{"compound": "bare TiSi2 (001) substrate (C54 phase)", "system": "Cl atom (bonded to Ti of the surface; one of 2 alike) of reacted SiCl2 (split into Si (on Si and Ti) and 2 × Cl (on Ti)), θ = 0.64 nm⁻²", "method": "r2SCAN+rVV10", "remark": "the thin slab distorts; the surface is metastable, as it has a lower form; other products may be lower", "bond length Cl-Ti (to the surface) [Å]": 2.26, "height above the adsorbate-free surface's top heavy atom [Å]": 2.4}